{"compound": "quartz (SiO2)", "space_group": "P3_221", "system": "O_i defect, M_tot = 1 μ_B at q = +1, M_tot = 0 μ_B at q = 0, metastable state at q = +1", "method": "HISS", "remark": "such values missed their lab check", "vertical emission energy if radiative (electron capture at charge +1) [eV]": 5.25, "vertical photoionization energy (hole release from charge +1) [eV]": 3.73}
{"compound": "otherwise H-saturated Si(001)(2×1)", "system": "reaction Si4H10(g) → Si2H5* + Si2H5* (dissociative adsorption) at the two atoms of one dimer (bare Si and bare Si), 2.36 nm² supercell", "method": "r2SCAN+rVV10", "Si-Si distance at the transition state (a bond that the reaction forms, shorter of two) [Å]": 2.59, "Si-Si distance at the transition state (a bond that the reaction forms, longer of two) [Å]": 2.99, "Si-Si distance at the transition state (a bond that the reaction breaks) [Å]": 2.48, "lower bound on the transition state's imaginary frequency [cm-1]": 230}
{"compound": "zinc-blende ZnSe", "space_group": "F-43m", "system": "Sb on Zn's site, with the pure elements as reservoirs", "method": "HSE06", "remark": "not checked against measurements", "formation energy with Fermi level in mid gap [eV]": 3.00, "most stable charge with Fermi level in mid gap [e]": 1, "formation energy with Fermi level at valence band top (charge +2) [eV]": 1.41, "formation energy with Fermi level at valence band top (charge +1) [eV]": 1.78, "formation energy with Fermi level at valence band top (charge 0) [eV]": 3.64}
{"compound": "gas-phase reaction WF6 + Si(OSiH3)3 → WF5 + SiF(OSiH3)3", "system": "second reactant: a molecular model of an E′ centre, which is a threefold Si with an unpaired electron; surface modeled: silica", "method": "ωB97M-V//ωB97X-D3(BJ)", "remark": "not checked against measurements; strong spin-orbit coupling is left out", "reaction enthalpy at 298 K [kJ/mol]": -203.0, "Gibbs energy of reaction at 100 °C and 1 bar [kJ/mol]": -209.3, "Gibbs energy of reaction at 200 °C and 1 bar [kJ/mol]": -211.1, "Gibbs energy of reaction at 300 °C and 1 bar [kJ/mol]": -212.9, "Gibbs energy of reaction at 400 °C and 1 bar [kJ/mol]": -214.6}